| Crystal | Space group | Case | Method | Remark | log10 of the equilibrium concentration of dissolved Cl in atoms per host atom at 100 °C | log10 of the equilibrium concentration of dissolved Cl in atoms per host atom at 400 °C | log10 of the equilibrium concentration of dissolved Cl in atoms per host atom at 800 °C |
|---|---|---|---|---|---|---|---|
| AlTiN<sub>2</sub> | I4<sub>1</sub>/amd, tetragonal | interstitial Cl, Cl pushes one N aside and takes its lattice position, Cl<sub>2</sub> atmosphere at 1 bar, barring compound formation | RPBE on rescaled r²SCAN geometries | not checked against measurements; the small cell strains the interstitial, raising its energy | -103.1 | -59.2 | -38.8 |
| dipalladium silicide | P-62m, hexagonal | interstitial Cl, in equilibrium with HCl and H<sub>2</sub> at 1 bar each, compound phases excluded | PBEsol on rescaled r²SCAN geometries | not checked against measurements | -52.0 | -31.1 | -21.4 |